* NH$_2$/NH-terminated amorphous Si$_3$N$_4$ (4.3 NH$_2$/nm², 4.3 NH/nm²), reaction Mo(CO)6 → Mo(CO)5* + CO at a full inhibitor layer of HCOOH (bound by HCOOH + NH2* → CHO2* + NH3; 4.3 per nm²), less one molecule per cell,, 1.16 nm² supercell: r2SCAN+rVV10 (remark: one patch of a glass that a learned potential made; the slab has a lower form) Bader net atomic charge of the reacting N at the saddle point -1.93 e, Bader net atomic charge of the reacting Mo at the saddle point 1.43 e, Bader net atomic charge of the reacting C at the saddle point 1.11 e